Compound  Symmetry  Case  Method  Ionization energy [eV]
ordered Ga$_{0.5}$Al$_{0.5}$Sb  R3m  (11-20) surface, 13.0 Å film  rSCAN  4.91